Simulation summary

Within RPBE, the (431) twin boundary in θ-CuAl2 (remark: not checked against measurements) is found to have a work of separation of the interface of 1.68 J m⁻². Within r2SCAN with HSE06 band edges, Bi on Sn's site in Zn2SnO4 (space group P4122) (remark: this method missed its lab check) is found to have a max. stable charge state q of 1 e and a lowest charge state that is stable of -1 e. H adatom on a bare Au(111) slab (adsorbate loading of 0.86 per nm²) was studied in rev-vdW-DF2 (remark: the same calculation in r2SCAN+rVV10 missed its lab check; the real surface's reconstruction is left out), where its adsorption energy, defined as E(adsorbate/surface) − E(surface) − E(free adsorbate) equals -2.28 eV and its adsorption energy relative to ½ H2 equals 0.15 eV. An In atom (bonded to 6 O; 3.92 Å from the defect) at interstitial H (charge +1; as a hydroxyl; nearest metals Zn at 2.4 Å, Zn at 2.5 Å, In at 2.5 Å, Zn at 2.5 Å and Ga at 2.6 Å) in amorphous In-Ga-Zn oxide (In:Ga:Zn = 5:1:6) was studied in LAK on r2SCAN geometries (remark: such values missed their lab check, which had only other elements; a learned potential made the glass), where its C_Q (e²qQ/h) of ¹¹⁵In equals 108 MHz.